Sc2O (P4/nmm, No. 129); HSE; lowest zone-centre optic mode frequency (negative when imaginary) 175.3 cm⁻¹
ditantalum silicide (P-3m1, No. 164), (10-10) plane strained biaxially by -1%; HISS; lowest zone-centre optic mode frequency (negative when imaginary) 123.4 cm⁻¹
Ti2AlN (P63/mmc), +0.5% biaxial strain in the (0001) plane; CHGNet 0.3.0 (machine-learned potential); lowest zone-centre optic mode frequency (negative when imaginary) 38.44 cm⁻¹
B20 PtAl, +1.6% biaxial strain parallel to (111), zero out-of-plane strain; CHGNet 0.3.0 (machine-learned potential); lowest zone-centre optic mode frequency (negative when imaginary) 43.20 cm⁻¹
h-boron nitride; GFN1-xTB (tight binding); lowest zone-centre optic mode frequency (negative when imaginary) 11.12 cm⁻¹
MgIn2SnO6 (R3, No. 146), uniaxial [1-100] strain of +0.5%; GGA-PBEsol; lowest zone-centre optic mode frequency (negative when imaginary) 133.1 cm⁻¹; average electronic part of the relative permittivity 4.522; orientationally averaged refractive index in the long-wavelength limit 2.127
HfZrNb2Ge2 (I4mm, No. 107); HSE; lowest zone-centre optic mode frequency (negative when imaginary) 107.3 cm⁻¹
VSiGe (P3212); r²SCAN; lowest zone-centre optic mode frequency (negative when imaginary) 132.4 cm⁻¹
LaInTe2 (R3m); r²SCAN; lowest zone-centre optic mode frequency (negative when imaginary) 41.88 cm⁻¹; average electronic part of the relative permittivity 9.484; orientationally averaged refractive index in the long-wavelength limit 3.080
Sn3ZnO4 (Amm2, No. 38); rVV10; lowest zone-centre optic mode frequency (negative when imaginary) 67.08 cm⁻¹
Na2CaGeCl6 (R3, No. 146); GGA-PBEsol; lowest zone-centre optic mode frequency (negative when imaginary) 76.98 cm⁻¹; average electronic part of the relative permittivity 3.324; orientationally averaged refractive index in the long-wavelength limit 1.823; refractive index difference ne − no 0.007
La2AgIn3 (P3m1), at 1.5 GPa; r²SCAN; lowest zone-centre optic mode frequency (negative when imaginary) 76.01 cm⁻¹
Ba2CdGa2O6 (C2/m, No. 12); r²SCAN+D3(BJ)-ATM; lowest zone-centre optic mode frequency (negative when imaginary) -46.30 cm⁻¹; average electronic part of the relative permittivity 3.939; orientationally averaged refractive index in the long-wavelength limit 1.985
CaScCu2Pb2 (P-3m1, No. 164); r²SCAN (remark: doubtful); lowest zone-centre optic mode frequency (negative when imaginary) 59.99 cm⁻¹
AgSrCO3F (P-6m2); GGA-PBEsol; lowest zone-centre optic mode frequency (negative when imaginary) -108.6 cm⁻¹
BeZnS2 (Pmc21); PBEsol+U; lowest zone-centre optic mode frequency (negative when imaginary) 77.67 cm⁻¹
Hf2TaVS4Se4 (C2/m, No. 12); r²SCAN+D3(BJ); lowest zone-centre optic mode frequency (negative when imaginary) -136.4 cm⁻¹
3R-MoS2 (R3m), at 2 GPa; GFN1-xTB (tight binding) (remark: doubtful: it relaxed to a cell whose proportions differ from the given one's by over 8%); lowest zone-centre optic mode frequency (negative when imaginary) 245.0 cm⁻¹
Zr3NbAl2C2 (P3m1, No. 156); GGA-PBEsol; lowest zone-centre optic mode frequency (negative when imaginary) 72.98 cm⁻¹; phonon resistivity ρph perpendicular to c at room temperature 29.88 μΩ-cm; c-axis electron-phonon resistivity at room temperature 57.52 μΩ-cm; λ 0.349; conduction-electron mean free path at room temperature 7.117 nm
FeAuNi (I4mm, No. 107); HSE; lowest zone-centre optic mode frequency (negative when imaginary) 92.75 cm⁻¹
LuScTe2BrCl (Pmm2, No. 25), (001) plane strained biaxially by +1.5%; rVV10; lowest zone-centre optic mode frequency (negative when imaginary) 48.15 cm⁻¹
ordered Sn0.5Ge0.5O2 (I-4m2, No. 119); r²SCAN; lowest zone-centre optic mode frequency (negative when imaginary) 151.1 cm⁻¹; orientation-averaged phonon thermal conductivity at room temperature 14.25 W m⁻¹ K⁻¹; lattice thermal conductivity perpendicular to the c axis at room temperature 15.22 W m⁻¹ K⁻¹; c-axis phonon thermal conductivity κph at room temperature 12.32 W m⁻¹ K⁻¹; lattice thermal conductivity (κxx + κyy + κzz)/3 at room temperature with one isotope per element 14.47 W m⁻¹ K⁻¹
Ge4SSeTe2 (R3m, No. 160), external pressure of 4.5 GPa; PET-MAD-S 1.6 (machine-learned potential); lowest zone-centre optic mode frequency (negative when imaginary) 59.28 cm⁻¹
SrIrGe2 (R-3m, No. 166), (0001) plane strained biaxially by +0.75%; PET-OMAD-S (machine-learned potential); lowest zone-centre optic mode frequency (negative when imaginary) 70.10 cm⁻¹